Computed values

We ran DFT (PBE) on a neutral Sn vacancy (site 4 of 4) in Sn4Ge2SeTe5 [P3m1] (36-atom cell) and found that its average outward relaxation of the first-neighbor shell around the defect is 0.041 angstrom and its maximum host-atom displacement Δr_max is 0.160 angstrom. We ran rev-vdW-DF2 on a neutral S vacancy (site 1 of 2) in Hf2S2SeTe [Pm] (24-atom cell) and found that its average outward relaxation of the first-neighbor shell around the defect is 0.366 angstrom and its maximum host-atom displacement Δr_max is 0.374 angstrom.